Simulation summary

Task: estimate the r2SCAN+rVV10 result for adsorbed N atom on the bare (111) surface of aluminum (coverage 0.91 per nm²).
Answer: work function change upon adsorption 0.07 eV and absolute Hirshfeld spin moment of the adsorbate 0.00 μB

Task: estimate the scalar-relativistic Hartree-Fock result for an isolated pair of neutral Mg and Ir atoms (lowest electronic state found, relative to the separate atoms) (remark: not checked against measurements; lacks spin-orbit coupling, which matters here).
Answer: pair potential V(r) at r = 0.9 Å 172.9 eV, pair potential V(r) at r = 1 Å 109.7 eV, pair potential V(r) at r = 1.1 Å 70.16 eV, pair potential V(r) at r = 1.2 Å 45.62 eV, pair potential V(r) at r = 1.3 Å 30.48 eV and pair potential V(r) at r = 1.4 Å 20.70 eV

Q: What does rev-vdW-DF2 give for the reaction 3/4 CoSi(s) + SiH3Cl(g) → 3/4 CoSi2(s) + 1/4 SiCl4(g) + 3/2 H2(g) (remark: not checked against measurements)?
A: The reaction energy without zero-point or thermal corrections is -0.33 eV, the Gibbs free energy of reaction at 200 °C and 1 bar partial pressure of each gas is -0.67 eV, the Gibbs free energy of reaction at 300 °C and 1 bar partial pressure of each gas is -0.73 eV and the Gibbs free energy of reaction at 400 °C and 1 bar partial pressure of each gas is -0.79 eV.

Q: What does RPBE give for the Σ27 (115)[1-10] symmetric tilt grain boundary in CsCl-type RuAl (remark: not checked against measurements)?
A: The ideal work of separation is 3.16 J m⁻².